HCOO adsorbed on Ir(100) | rev-vdW-DF2 (remark: this method missed its lab check) | ΔEf (vs. H2O(g), CH4(g), H2(g)): 0.96 eV